Relaxed structures from a DFT study of As on P's site at the P core of the 30° Shockley partial in InP (F-43m)

They can include metastable forms and reference structures, such as a clean host or a free molecule. Learned potentials proposed many of the starting structures, and made any amorphous part.

The defect in the dipole's cell (AsIn288P287, charge -2), relaxed in r2SCAN:
576
Lattice="22.3452 -20.4671 0.9988 21.172 20.4671 -0.9253 0 0 16.707" pbc="T T T"
P 13.01 9.792 -0.405
In 27.557 7.231 -0.255
P 27.525 9.786 -0.255
In 15.437 10.632 -0.274
In 29.919 10.676 -0.343
P 17.899 6.386 -0.229
P 25.151 6.378 -0.195
In 20.315 7.227 -0.192
P 20.292 9.785 -0.205
In 22.706 10.636 -0.2
P 15.469 13.194 -0.247
P 22.713 13.192 -0.159
In 17.894 14.042 -0.167
In 25.124 14.054 -0.197
In 25.221 3.822 -0.136
P 17.963 16.599 -0.07
P 25.161 16.606 -0.108
In 22.941 0.414 0.021
In 20.39 17.467 -0.044
P 13.356 -0.429 0.072
In 13.47 -2.978 0.243
In 27.996 -2.983 0.233
P 30.531 -7.234 0.391
In 11.148 -6.406 0.438
P 11.107 -3.876 0.422
P 32.975 -3.744 0.368
In 32.95 -6.325 0.484
P 8.744 -7.255 0.621
In 6.394 -2.97 0.753
In 35.416 -2.929 0.852
P 6.508 -0.423 0.959
In 4.154 0.439 0.98
P 42.937 -0.443 1.132
In 40.554 0.425 1.184
P 35.615 -0.397 1.284
P 4.423 2.993 1.258
In 6.888 3.796 1.348
P 6.932 6.371 1.442
In 35.927 3.885 1.52
P 35.973 6.435 1.557
In 9.369 7.194 1.617
P 11.883 2.92 1.739
P 33.521 3.127 1.69
In 31.15 7.302 1.702
P 31.132 9.846 1.729
In 11.797 10.669 1.664
P 9.792 -0.561 1.765
In 14.283 3.813 1.845
P 14.246 6.38 1.763
P 28.768 6.391 1.827
In 16.667 7.224 1.849
P 16.659 9.786 1.824
In 26.317 10.636 1.84
P 19.182 2.975 1.95
In 28.829 3.831 1.887
P 21.528 6.375 1.903
In 23.938 7.225 1.893
P 23.909 9.78 1.885
In 19.078 10.634 1.881
P 19.1 13.193 1.922
P 26.31 13.186 1.881
In 21.518 14.05 1.939
P 31.262 -0.456 1.977
P 26.431 2.97 1.956
In 21.593 3.818 1.966
P 21.58 16.607 2.036
In 23.999 17.479 2.004
P 16.901 -0.422 2.132
P 24.178 -0.445 2.104
In 12.06 0.37 2.149
In 19.306 0.421 2.107
In 26.576 0.416 2.069
P 19.527 -17.482 2.303
In 21.939 -16.622 2.262
P 22.01 -14.062 2.341
P 19.585 -7.238 2.345
In 21.995 -6.395 2.334
P 21.929 -3.84 2.253
In 17.062 -2.974 2.27
In 24.341 -2.996 2.265
In 33.505 0.661 2.332
In 17.203 -13.191 2.396
In 24.429 -13.214 2.353
P 24.449 -10.653 2.375
P 17.205 -10.638 2.417
In 19.612 -9.793 2.372
In 26.873 -9.817 2.423
P 26.86 -7.255 2.384
In 14.733 -6.373 2.42
P 14.664 -3.821 2.355
P 29.233 -3.843 2.354
In 31.652 -2.953 2.392
In 12.364 -9.768 2.54
In 29.281 -6.402 2.459
In 9.916 -2.941 2.522
P 31.731 -10.69 2.564
P 12.329 -7.215 2.552
P 34.165 -7.22 2.601
In 7.539 -6.415 2.725
In 36.599 -6.4 2.83
P 7.553 -3.882 2.811
P 36.658 -3.84 2.923
In 39.108 -3.011 3.025
P 3.005 -0.429 3.098
In 7.886 0.4 3.056
In 0.614 0.43 3.166
P 39.362 -0.462 3.252
In 36.975 0.37 3.356
P 8.11 2.949 3.462
P 37.099 2.954 3.571
P 10.585 6.314 3.737
In 34.772 7.285 3.652
In 10.572 3.722 3.757
In 32.381 3.992 3.804
P 32.346 6.52 3.793
In 13 7.209 3.832
P 13.009 9.787 3.773
In 29.928 10.669 3.834
P 17.89 6.374 3.95
In 27.559 7.241 3.917
P 27.527 9.794 3.92
In 15.433 10.635 3.902
P 15.46 13.201 3.93
P 15.527 2.968 3.966
P 30.038 2.968 3.962
In 17.946 3.814 4.023
In 25.218 3.823 4.035
P 25.155 6.379 3.978
In 20.308 7.221 3.986
P 20.29 9.78 3.971
In 22.705 10.635 3.977
P 22.718 13.192 4.019
In 17.887 14.043 4.013
In 25.13 14.055 3.985
In 30.123 0.388 4.104
P 22.817 2.968 4.06
P 17.952 16.601 4.118
P 25.18 16.612 4.079
In 20.378 17.467 4.133
P 27.735 -0.454 4.192
P 20.568 -0.438 4.178
In 15.647 0.416 4.211
In 22.963 0.415 4.174
P 23.138 -17.475 4.345
P 18.304 -3.837 4.346
In 20.706 -2.989 4.327
P 13.227 -0.43 4.332
In 18.319 -16.631 4.4
In 25.568 -16.624 4.35
P 25.636 -14.061 4.444
In 20.803 -13.213 4.434
P 23.212 -7.248 4.429
In 18.369 -6.39 4.429
P 25.568 -3.853 4.371
In 27.984 -2.997 4.416
P 18.393 -14.068 4.471
In 28.067 -13.223 4.517
P 20.818 -10.652 4.458
P 28.095 -10.655 4.526
In 15.997 -9.789 4.51
In 23.233 -9.806 4.459
P 15.966 -7.24 4.486
In 25.632 -6.41 4.461
P 32.987 -3.732 4.542
In 13.456 -2.975 4.452
P 13.594 -10.638 4.592
In 30.523 -9.804 4.632
P 30.534 -7.227 4.568
In 11.116 -6.347 4.653
In 32.953 -6.317 4.659
P 11.049 -3.778 4.674
P 8.735 -7.253 4.803
In 6.427 -3.001 4.937
In 35.453 -2.972 5.021
P 6.661 -0.444 5.145
In 33.587 0.656 5.129
In 4.255 0.429 5.186
P 42.899 -0.44 5.301
In 40.507 0.425 5.376
P 4.435 2.988 5.441
P 35.828 -0.473 5.485
In 6.88 3.824 5.528
P 6.93 6.388 5.62
In 35.952 3.893 5.671
P 35.98 6.44 5.723
In 9.367 7.199 5.797
In 11.796 10.67 5.84
P 11.835 2.881 5.93
P 33.563 3.105 5.862
P 14.23 6.354 5.944
In 31.142 7.303 5.901
P 31.13 9.842 5.913
In 14.264 3.783 6.029
In 28.816 3.833 6.028
P 28.76 6.391 5.999
In 16.655 7.211 6.025
P 16.651 9.775 5.997
In 26.317 10.628 6.019
P 19.195 2.975 6.121
P 26.421 2.969 6.127
In 21.604 3.821 6.141
P 21.532 6.376 6.077
In 23.942 7.224 6.067
P 23.908 9.778 6.062
In 19.073 10.625 6.057
P 19.098 13.184 6.096
P 26.304 13.179 6.066
In 21.514 14.046 6.114
P 16.98 -0.439 6.25
P 31.466 -0.383 6.181
P 21.574 16.603 6.207
In 23.99 17.478 6.182
P 24.153 -0.45 6.283
In 19.366 0.422 6.252
In 26.539 0.414 6.263
In 21.931 -16.622 6.439
P 21.926 -3.842 6.427
In 17.098 -2.99 6.431
In 24.337 -3 6.442
P 19.516 -17.481 6.48
P 22.006 -14.061 6.518
In 24.425 -13.21 6.531
In 19.613 -9.793 6.547
P 19.584 -7.239 6.52
In 21.994 -6.396 6.51
P 14.713 -3.863 6.5
P 29.259 -3.819 6.528
In 12.096 0.378 6.524
In 17.209 -13.189 6.567
P 17.205 -10.637 6.591
P 24.45 -10.648 6.553
In 26.875 -9.809 6.607
P 26.868 -7.244 6.564
In 14.758 -6.412 6.582
In 29.291 -6.383 6.636
In 31.68 -2.908 6.568
P 31.73 -10.687 6.742
In 12.38 -9.827 6.689
P 12.365 -7.286 6.672
P 34.161 -7.22 6.776
In 7.536 -6.439 6.917
In 9.935 -3.102 6.904
In 36.595 -6.404 7.017
P 7.529 -3.9 7.027
P 36.644 -3.846 7.127
In 39.084 -2.995 7.207
P 2.995 -0.428 7.245
In 0.607 0.433 7.31
In 7.665 0.422 7.355
P 39.3 -0.442 7.455
In 36.912 0.453 7.602
P 8.089 2.954 7.634
P 9.944 -0.639 7.76
P 37.095 3.009 7.759
In 34.769 7.261 7.828
P 10.577 6.311 7.915
P 13.006 9.784 7.949
In 10.566 3.721 7.964
In 32.363 3.903 7.953
P 32.354 6.453 7.959
In 12.995 7.206 8.012
In 29.916 10.651 8.017
P 15.56 2.971 8.136
P 29.997 2.998 8.127
P 17.899 6.386 8.124
In 27.555 7.223 8.098
P 20.289 9.783 8.148
P 27.52 9.777 8.099
In 15.433 10.626 8.079
P 15.464 13.189 8.105
In 30.172 0.451 8.208
P 22.822 2.968 8.238
In 17.969 3.831 8.193
In 25.225 3.821 8.215
P 25.15 6.375 8.157
In 20.316 7.227 8.161
In 22.704 10.633 8.154
P 22.707 13.188 8.199
In 17.888 14.039 8.184
In 25.117 14.045 8.168
P 27.779 -0.438 8.339
P 17.953 16.596 8.28
P 25.143 16.596 8.261
In 20.377 17.466 8.306
P 13.53 -0.492 8.446
P 20.567 -0.436 8.363
In 15.861 0.432 8.354
In 22.96 0.414 8.362
P 23.135 -17.475 8.52
In 25.565 -16.623 8.532
P 18.312 -3.841 8.527
P 25.575 -3.843 8.547
In 20.711 -2.988 8.506
In 18.328 -16.618 8.582
P 25.634 -14.061 8.619
In 20.802 -13.206 8.611
P 20.818 -10.646 8.635
In 23.233 -9.8 8.637
P 23.214 -7.241 8.606
In 18.371 -6.395 8.608
In 25.634 -6.401 8.638
In 13.55 -3.046 8.615
In 27.994 -2.983 8.585
P 18.392 -14.057 8.65
In 28.067 -13.233 8.708
P 28.093 -10.663 8.708
In 15.993 -9.804 8.689
P 15.97 -7.252 8.668
P 30.529 -7.23 8.746
P 32.974 -3.742 8.721
P 13.59 -10.658 8.771
In 30.519 -9.807 8.811
In 11.185 -6.569 8.813
In 32.949 -6.323 8.837
P 11.231 -4.061 8.829
P 8.743 -7.279 8.986
In 6.369 -2.989 9.138
In 35.415 -2.928 9.202
P 6.446 -0.443 9.394
In 4.102 0.445 9.399
P 42.916 -0.442 9.458
In 40.537 0.428 9.522
P 35.614 -0.395 9.632
P 4.414 2.993 9.629
In 6.883 3.784 9.736
P 6.93 6.359 9.808
In 35.925 3.885 9.872
P 35.97 6.435 9.912
P 9.999 -0.657 10.013
P 33.519 3.125 10.042
In 9.364 7.192 9.981
In 11.794 10.668 10.018
P 11.901 2.905 10.086
P 14.248 6.376 10.116
In 31.148 7.283 10.056
P 31.136 9.823 10.084
In 14.306 3.812 10.199
In 28.827 3.824 10.241
P 28.764 6.382 10.181
In 16.669 7.224 10.203
In 23.945 7.229 10.246
P 16.655 9.784 10.177
P 23.913 9.783 10.238
In 19.075 10.631 10.236
In 26.322 10.637 10.195
P 26.32 13.188 10.238
P 31.261 -0.456 10.328
P 19.201 2.98 10.298
P 26.429 2.967 10.31
In 21.608 3.827 10.316
P 21.535 6.381 10.254
P 19.09 13.189 10.276
In 21.506 14.044 10.295
In 26.577 0.413 10.423
P 21.552 16.599 10.389
In 23.965 17.471 10.367
P 17.017 -0.436 10.469
P 24.178 -0.443 10.46
In 12.276 0.379 10.473
In 19.393 0.429 10.454
In 21.931 -16.617 10.616
P 21.93 -3.837 10.608
In 17.121 -2.989 10.619
In 24.342 -2.995 10.619
P 19.52 -17.48 10.656
P 22.003 -14.058 10.694
In 24.423 -13.211 10.708
P 24.444 -10.65 10.73
In 19.61 -9.793 10.726
P 26.856 -7.254 10.742
P 19.584 -7.237 10.702
In 21.994 -6.393 10.688
P 14.743 -3.871 10.709
P 29.23 -3.842 10.708
In 31.65 -2.954 10.746
In 33.505 0.659 10.685
In 17.201 -13.193 10.75
P 17.202 -10.639 10.775
In 26.87 -9.817 10.787
In 14.77 -6.42 10.769
In 29.278 -6.401 10.815
In 10.001 -3.116 10.85
P 31.728 -10.692 10.918
In 12.393 -9.864 10.891
P 12.394 -7.333 10.9
P 34.162 -7.221 10.953
In 7.552 -6.411 11.091
In 36.596 -6.401 11.182
P 7.576 -3.869 11.178
P 36.652 -3.841 11.275
In 39.1 -3.009 11.377
In 7.901 0.321 11.445
P 2.898 -0.438 11.451
In 0.536 0.439 11.512
P 39.354 -0.46 11.599
In 36.967 0.371 11.71
P 8.163 2.886 11.802
P 37.092 2.957 11.927
In 34.777 7.271 12.021
In 10.616 3.706 12.134
P 10.592 6.303 12.084
P 13.008 9.788 12.124
In 32.381 3.986 12.16
P 32.347 6.513 12.15
In 13.002 7.211 12.186
In 29.928 10.66 12.186
P 15.559 2.978 12.315
P 30.037 2.966 12.318
P 17.902 6.385 12.302
P 25.155 6.379 12.333
In 20.318 7.227 12.338
In 27.56 7.238 12.272
P 20.293 9.784 12.324
P 27.528 9.789 12.274
In 15.433 10.637 12.255
In 22.707 10.635 12.331
P 15.456 13.201 12.283
In 25.125 14.052 12.338
P 22.819 2.971 12.415
In 17.97 3.828 12.371
In 25.22 3.823 12.391
P 22.714 13.19 12.371
In 17.882 14.042 12.367
P 25.167 16.602 12.422
P 27.735 -0.453 12.549
In 15.777 0.427 12.521
In 22.975 0.418 12.54
In 30.125 0.387 12.459
P 17.94 16.6 12.471
In 20.363 17.467 12.49
P 13.414 -0.453 12.597
P 20.582 -0.433 12.559
P 23.123 -17.472 12.701
In 25.555 -16.617 12.718
P 18.319 -3.836 12.721
P 25.564 -3.849 12.729
In 20.717 -2.986 12.691
In 18.312 -16.628 12.755
P 18.388 -14.065 12.828
P 25.63 -14.056 12.799
In 20.797 -13.209 12.789
P 20.812 -10.648 12.815
In 23.228 -9.802 12.815
P 23.208 -7.244 12.786
In 18.375 -6.389 12.793
In 25.628 -6.406 12.818
In 13.508 -3.007 12.772
In 27.983 -2.997 12.771
In 28.069 -13.241 12.889
P 28.096 -10.668 12.884
In 15.999 -9.794 12.875
P 15.975 -7.245 12.862
P 30.532 -7.23 12.922
P 32.986 -3.733 12.896
P 13.601 -10.655 12.978
In 30.521 -9.808 12.989
In 11.169 -6.456 12.966
In 32.951 -6.318 13.013
P 11.152 -3.927 12.955
P 8.752 -7.266 13.155
In 6.396 -2.955 13.293
In 35.453 -2.974 13.377
P 6.513 -0.419 13.49
In 4.156 0.429 13.513
In 33.59 0.651 13.485
P 42.865 -0.44 13.664
In 40.481 0.426 13.734
P 35.832 -0.476 13.845
P 4.43 2.983 13.791
In 6.912 3.738 13.891
In 35.951 3.895 14.034
P 6.941 6.329 13.971
As 9.79 -0.562 14.084
P 35.98 6.442 14.096
In 9.368 7.183 14.147
P 33.564 3.101 14.218
In 11.794 10.666 14.193
P 11.905 2.921 14.275
P 14.252 6.385 14.293
In 31.144 7.304 14.257
P 31.133 9.844 14.269
In 14.301 3.819 14.378
In 28.817 3.834 14.385
P 21.534 6.378 14.432
P 28.762 6.392 14.355
In 16.671 7.229 14.378
In 23.944 7.226 14.422
P 16.659 9.79 14.35
P 23.912 9.781 14.415
In 19.08 10.633 14.41
In 26.32 10.634 14.372
P 19.099 13.189 14.448
P 26.314 13.184 14.412
P 31.468 -0.385 14.536
P 19.196 2.979 14.479
P 26.421 2.97 14.484
In 21.604 3.823 14.496
In 21.515 14.048 14.466
In 23.986 17.477 14.526
P 16.967 -0.426 14.638
In 19.356 0.426 14.627
In 26.54 0.416 14.623
P 21.57 16.603 14.557
P 24.152 -0.446 14.652
In 12.121 0.367 14.661
P 19.507 -17.481 14.833
In 21.92 -16.618 14.794
P 21.924 -3.838 14.795
In 17.091 -2.979 14.795
In 24.336 -2.997 14.802
P 22.001 -14.058 14.872
In 17.208 -13.186 14.929
In 24.421 -13.207 14.886
P 24.448 -10.646 14.905
In 19.611 -9.79 14.908
P 19.581 -7.235 14.888
P 26.868 -7.245 14.916
In 14.752 -6.39 14.946
In 21.992 -6.393 14.87
P 14.704 -3.84 14.877
P 29.258 -3.82 14.882
In 31.68 -2.91 14.924
P 17.204 -10.633 14.96
In 26.875 -9.809 14.959
In 29.291 -6.385 14.99
In 9.935 -2.983 15.04
P 31.73 -10.7 15.092
In 12.379 -9.811 15.067
P 12.363 -7.27 15.062
P 34.16 -7.223 15.13
In 7.543 -6.41 15.257
P 7.552 -3.878 15.347
In 36.594 -6.405 15.373
P 36.644 -3.847 15.484
In 39.084 -2.996 15.567
P 2.949 -0.431 15.595
In 7.932 0.332 15.676
In 0.578 0.436 15.67
P 39.302 -0.444 15.827
In 36.915 0.452 15.964
P 8.14 2.911 16.007
P 37.097 3.006 16.117
In 34.764 7.284 16.196
In 10.592 3.72 16.301
In 32.366 3.907 16.308
P 10.59 6.315 16.262
P 32.355 6.46 16.317
In 13.002 7.215 16.361
P 15.55 2.98 16.494
P 30.001 3 16.483
In 17.959 3.828 16.549
In 30.176 0.452 16.564
P 22.817 2.969 16.597
P 20.541 -0.432 16.742
P 27.784 -0.437 16.696
In 15.729 0.427 16.703
P 23.132 -17.473 16.868
In 18.329 -16.619 16.94
In 25.566 -16.62 16.875
P 18.291 -3.829 16.899
P 25.578 -3.843 16.902
In 20.695 -2.985 16.869
P 18.395 -14.059 17.006
P 25.635 -14.058 16.969
In 20.804 -13.206 16.968
In 28.075 -13.244 17.042
P 20.821 -10.647 16.991
In 23.235 -9.801 16.991
P 15.953 -7.23 17.039
P 23.217 -7.243 16.961
In 18.358 -6.383 16.971
In 25.636 -6.401 16.991
P 28.097 -10.67 17.052
In 15.986 -9.783 17.052
P 13.58 -10.63 17.154
In 30.522 -9.812 17.16
